Simulation summary

CsHF [C2/m] by r²SCAN => lowest optical phonon frequency at Γ (imaginary shown as negative) 34.32 cm⁻¹, orientationally averaged electronic relative permittivity ε_r,∞ 2.061, orientationally averaged refractive index in the long-wavelength limit 1.435
SnHfSiGeO₇ [P1, #1], -3.6% uniaxial strain along [001], other dimensions held by r²SCAN => lowest optical phonon frequency at Γ (imaginary shown as negative) 75.95 cm⁻¹, orientationally averaged electronic relative permittivity ε_r,∞ 4.012, orientationally averaged refractive index in the long-wavelength limit 2.003
MgNi₂Cu₃ intermetallic [P6/mmm, #191] by EAM (force field) => lowest optical phonon frequency at Γ (imaginary shown as negative) -52.85 cm⁻¹
sodium bismuth selenide Na₃BiSe₄ [I4̄2m, #121] by r²SCAN => lowest optical phonon frequency at Γ (imaginary shown as negative) 35.16 cm⁻¹
In₂Al₃As₃P₂ [R3m, #160], at 1.5 GPa by r²SCAN => lowest optical phonon frequency at Γ (imaginary shown as negative) 42.62 cm⁻¹, orientationally averaged electronic relative permittivity ε_r,∞ 8.685, orientationally averaged refractive index in the long-wavelength limit 2.947
lithium barium silver phosphide LiBa₂AgP₂ [P6̄m2, #187] by PET-MAD-S 1.6 (machine-learned potential) => lowest optical phonon frequency at Γ (imaginary shown as negative) 68.52 cm⁻¹
strontium copper antimonide SrCu₄Sb₂ [R3̄m, #166] by GGA-PBEsol => lowest optical phonon frequency at Γ (imaginary shown as negative) 11.75 cm⁻¹
titanium molybdenum silicide TiMoSi₂ [Pmn2₁, #31] by GGA-PBEsol => lowest optical phonon frequency at Γ (imaginary shown as negative) 173.5 cm⁻¹
magnesium cadmium zinc oxide MgCd₂Zn₄O₇ [Cm, #8], -0.5% biaxial strain in the (001) plane by HSE => lowest optical phonon frequency at Γ (imaginary shown as negative) 60.08 cm⁻¹
Ba₂CuO₂F [R3̄m, #166], +2% biaxial strain in the (0001) plane, other dimensions held by r²SCAN => lowest optical phonon frequency at Γ (imaginary shown as negative) 46.38 cm⁻¹, orientationally averaged electronic relative permittivity ε_r,∞ 3.418, orientationally averaged refractive index in the long-wavelength limit 1.849, n_e − n_o -0.132
CaPd₂AsP₃ [Imm2, #44], +1.2% biaxial strain in the (001) plane by r²SCAN => lowest optical phonon frequency at Γ (imaginary shown as negative) 41.65 cm⁻¹
half-Heusler TiIrSb, at 2 GPa by SevenNet-0 (machine-learned potential) => lowest optical phonon frequency at Γ (imaginary shown as negative) 130.4 cm⁻¹